Calculated properties

Q: What does DD-PBE0 on HSE06 geometries give for the complex formed by a vacancy on the N sublattice and a H interstitial defect in beta-Si3N4 (space group P6_3/m, #176) (charge +1, spin 1/2, on the N site with 3 Si at a mean 1.73 Å, about Cs symmetry) (remark: this charge is never the stable one)?
A: The N↑ − N↓ summed over all H atoms is 0.21 electrons, the N↑ − N↓ summed over all N atoms is 0.29 electrons and the N↑ − N↓ summed over all Si atoms is 0.49 electrons.

Q: What does ωB97M-V//ωB97X-D3(BJ) give for the gas-phase dissociative electron attachment e⁻ + SiF2(NHtBu) → SiF(NHtBu)⁻ + F (remark: not checked against measurements)?
A: The thermodynamic energy threshold E_thr at 0 K is 4.71 eV.

Q: What does ωB97M-V//ωB97X-D3(BJ) give for the gas-phase proton-transfer reaction IrH(CO)4 + HCOOH → Ir(HCOO)(CO)4 + H2 (remark: this method missed its lab check on transition metals' reaction enthalpies)?
A: The heat of reaction ΔH at 298 K is 56.7 kJ/mol, the ΔG of reaction at 100 °C and 1 bar is 74.3 kJ/mol, the ΔG of reaction at 200 °C and 1 bar is 78.9 kJ/mol, the ΔG of reaction at 300 °C and 1 bar is 83.1 kJ/mol and the ΔG of reaction at 400 °C and 1 bar is 87.0 kJ/mol.

Q: What does RPBE//rev-vdW-DF2 give for the SiH2N(C(CH3)(NCH3))(CH3) adsorbate on the Cu(111) slab (remark: the same calculation in rev-vdW-DF2 missed its lab check)?
A: The energy of formation from CH4(g), NH3(g), SiH4(g) and H2(g) is 5.43 eV.

Q: What does r²SCAN on r²SCAN+rVV10 geometries give for the reaction Si-N + H2 → Si-H + H-N of one molecule with one Si-N bond in hydrogenated silicon nitride glass (SiN:H, H atomic fraction 20%) represented by Si44N62H26 (at one 1.88 Å bond picked for a low transition state, with the attacked Si bonded to 4 N, and the leaving N to 3 Si at angles of 119° and 129° to the bond) (remark: barely checked against measurements; the glass is a bond-switching model; probably about 0.2 eV too low, to judge by coupled cluster on molecules; counted from a lower form of the glass)?
A: The saddle-point energy (isolated molecule + pristine glass taken as zero) is 1.38 eV.

Q: What does PBE0-D3(BJ) on r²SCAN+rVV10 geometries give for the reaction Ti-O + H2O → Ti-OH + H-O of one molecule with one Ti-O bond in amorphous phase of SrTiO3 (at one 1.87 Å bond picked as typical, with the attacked Ti bonded to 4 O, and the leaving O to 2 Ti and 2 Sr at angles of 89°, 91° and 136° to the bond) (remark: not checked against measurements; a learned potential made the glass; other bonds change too; the search is unsure in glasses with a metal)?
A: The initial-state energy (molecule next to the bond) referenced to the free gas and the bare glass is 0.09 eV.

Q: What does r²SCAN+rVV10 give for Pca21-phase ZrO2 with lanthanum on 6.25% of its cation sites, 1.56% of its O sites vacant to compensate and a further 3.12% vacant without compensation (stress-free, one quasi-random Zr30La2O61 cell)?
A: The mean La charge state from Bader partitioning, positive for electron loss is 2.05 e, the mean Zr charge state from Bader partitioning, positive for electron loss is 2.61 e and the mean O charge state from Bader partitioning, positive for electron loss is -1.35 e.

Task: estimate the HSE06 result for wurtzite AlN co-doped with Be (16.7% of cation sites) and Ti (16.7% of cation sites) (stress-free, one quasi-random Al32Be8Ti8N48 cell).
Answer: κ⊥ (static, perpendicular to c, fixed strain) 10.18 and εzz (static, z ∥ c) at constant strain 13.82

Task: estimate the r²SCAN+rVV10 result for an isolated slab with 8 metal-atom layers built from bulk P21/c ZrO2 in the (110) orientation (with 1 HF taken up on each face per 39 Å² cell) (remark: not checked against measurements).
Answer: surface energy γ (mean of both faces, relative to the crystal and free HF at 0 K) 0.69 J/m², excess energy over the bulk monoclinic (P21/c) polymorph and free HF molecules at 0 K 206.0 meV per cation and total-energy change on adsorption per HF added to the pristine slab (negative if stabilizing) -2.469 eV

Q: What does r²SCAN give for N at the Σ5 (210)[001] symmetric tilt grain boundary in bcc W (most stable site, one solute atom per 0.90 nm²)?
A: The distance from the N solute to the nearest W atom is 2.02 Å, the q_Bader of the N solute is -1.58 e and the Voronoi volume of the N solute is 11.2 Å³.

Q: What does r²SCAN+rVV10 give for the reaction [C5H6O2]H* + MoO2Cl2 → [C5H6O2]MoOCl2(OH)* at a full inhibitor layer of acetylacetone (enol) (bound by Hacac → C5H7O2* + ½ H2; 2.4 per nm²) on pristine Pt(111) (1.67 nm² cell) (remark: not checked against measurements)?
A: The apparent activation energy relative to the separated reactants is -0.12 eV, the activation barrier from the adsorbed state is 0.65 eV and the adsorbed-product state energy with respect to the isolated reactants is -1.01 eV.

Task: estimate the transition-state theory on rev-vdW-DF2//r²SCAN+rVV10 result for the reaction C6H6 → C6H5* + H* (by C-H scission) on pristine Ru(0001) (1.01 nm² cell, gas at 10 Pa) (remark: this method missed its lab check on sticking probabilities; assumes that the H is carried off).
Answer: log10 of the net turnover frequency in s⁻¹ at 150 °C, neglecting competing reactions 4.1, log10 of the net turnover frequency in s⁻¹ at 250 °C, neglecting competing reactions 4.4, log10 of the net turnover frequency in s⁻¹ at 350 °C, neglecting competing reactions 4.4 and log10 of the net turnover frequency in s⁻¹ at 450 °C, neglecting competing reactions 4.3